HSE06 hybrid DFT gives lithium copper hafnium telluride (LiCu₃HfTe₄) [P4̄3m] a computed band gap of 2.3 eV.